Computed values

Cd2 Cu1 O4 Sn1 in Imm2 by MACE-MPA-0 (machine-learned potential) => enthalpy of formation -0.9 eV atom⁻¹
Pb3O4 in P42/mbc, -3.6% uniaxial strain along [110] by GW (G0W0 from r²SCAN) => computed E$_g$ 2.1 eV; vs experimental value: unstrained Pb3O4 (red lead, P42/mbc): band gap 2.25 eV
HfCo2Al in P4/mmm by MACE-MPA-0 (machine-learned potential) (remark: without LO-TO splitting) => top zone-centre optical mode 327 cm⁻¹
Lu6P3As2Bi in C2/m by BEEF-vdW (remark: doubtful: it includes the strain energy of another functional's geometry) => enthalpy of formation -1.3 eV atom⁻¹
Fe6 P4 Zr1 in P$\bar{6}$m2 by WC => computed E$_g$ 0.0 eV
Ge2ZnO2Cl2 in C2/m by rev-vdW-DF2 => effective mass of electrons 0.59 mₑ
SrAu2P2 in I4/mmm, on the lattice of SrNi2P2 by hybrid DFT (HSE06) => density of states within about 0.2 eV of the Fermi energy 0.317 states/eV per atom
Co2AuSn in P4/mmm by SCAN => magnetic moment per atom 0.7 μB per atom